First-principles data

SrAgIrGe2 in I-4m2 by r²SCAN => formation enthalpy -0.4 eV atom⁻¹
HfTaW in Imma by GGA-PBEsol => formation enthalpy -0.1 eV atom⁻¹
Fe3Pt6MnNi2 in C2/m by optB86b-vdW (remark: not the ground state; doubtful: it includes the strain energy of another functional's geometry) => formation enthalpy -0.2 eV atom⁻¹
SrMg$_2$H$_6$ in P4/mmm by RPA@r²SCAN => formation enthalpy -0.4 eV atom⁻¹
GaBr$_2$I in P$\bar{1}$ by rVV10 => formation enthalpy -1.0 eV atom⁻¹
BaAuSi in Pmma by GGA-PBEsol => formation enthalpy -0.6 eV atom⁻¹
Au3Cu in Cmmm by GGA-PBEsol => formation enthalpy 0.0 eV atom⁻¹ [experiment: Au3Cu (phase not stated): formation enthalpy = -16.1 kJ/mol (298 K)]
CaAgSbO$_4$ in I$\bar{4}$ by r²SCAN => formation enthalpy -1.6 eV atom⁻¹